Simulation summary

With r²SCAN, we obtain for an O atom (bonded to 2 In and 1 Ga; 2.96 Å from the defect) at an O vacancy holding one H (charge -1; as H on metal; the missing O was bonded to 4 In; nearest metals In at 2.0 Å, In at 2.1 Å, In at 2.2 Å, In at 2.8 Å and Ga at 3.3 Å) in amorphous indium-gallium oxide (1:2 In:Ga) (remark: not checked against measurements; a learned potential made the glass; metals trap two of the electrons, and in HSE06 such forms are almost never as stable as charge +1; without the cell's charged background, about 0.2 eV higher per unit of positive charge; with the core hole its sign may differ) an initial-state O 1s binding energy relative to the average for oxygen in the defect-free film of -0.38 eV and an O 1s binding energy shift in the initial-state approximation, relative to the same atom without the defect of -0.39 eV.

With r²SCAN, we obtain for an O atom (bonded to 2 In and 1 Zn; 3.90 Å from the defect) at an O vacancy (charge 0; the missing O was bonded to 2 In, 1 Ga and 1 Zn; nearest metals Ga at 1.7 Å, In at 2.0 Å, In at 2.2 Å, Zn at 2.2 Å and Zn at 3.1 Å) in amorphous In-Ga-Zn oxide (In:Ga:Zn = 2:1:1) (remark: not checked against measurements; a learned potential made the glass; it may ionize in a larger cell; with the core hole its sign may differ) an initial-state O 1s binding energy relative to the average for oxygen in the defect-free film of -0.43 eV and an O 1s binding energy shift in the initial-state approximation, relative to the same atom without the defect of -0.03 eV.